Calculated properties

LiMgPdSn-type TiFeCoSn by DFT (PBEsol) => bulk modulus B 194 GPa
Zr6GeSb2 [P-62m] by PET-OMAD-S (machine-learned potential) => bulk modulus B 109 GPa
ZrTi3Fe2As3 (zirconium titanium iron arsenide) [Amm2] by DFT (PBEsol) => bulk modulus B 166 GPa
Zn2SiGeP4 [I-4] by DFT (PBEsol) => bulk modulus B 88 GPa
Co2NiAl5 intermetallic [R-3m] by MACE-MPA-0 (machine-learned potential) => bulk modulus B 125 GPa
Fe5PtPd4 [P4/mmm] by DFT (PBEsol) => bulk modulus B 203 GPa
SrZnGa2 intermetallic [Cmcm] by DFT (PBEsol) => bulk modulus B 52 GPa
Y4BSe2S [Cmmm] by PET-OMat-S (machine-learned potential) => bulk modulus B 76 GPa
Pd5Ni7 intermetallic [C2/m] by MACE-MPA-0 (machine-learned potential) => bulk modulus B 178 GPa
V4Mo4Cr [I4/mmm] by MACE-MPA-0 (machine-learned potential) => bulk modulus B 277 GPa
YPb3 intermetallic [Pm-3m] by r2SCAN meta-GGA => bulk modulus B 55 GPa
Ru2ZnAl3 intermetallic [P4/mmm] by DFT (PBEsol) => bulk modulus B 169 GPa
Sr4IrPt3Si4 [I-42m] by PET-MAD-S 1.6 (machine-learned potential) => bulk modulus B 23 GPa
Pd4Ag3 intermetallic [Immm] by r2SCAN meta-GGA => bulk modulus B 146 GPa
In2BiSbO8 [Immm] by SevenNet-0 (machine-learned potential) => bulk modulus B 137 GPa
Au3Ag5 intermetallic [I-4m2] by EAM (force field) => bulk modulus B 123 GPa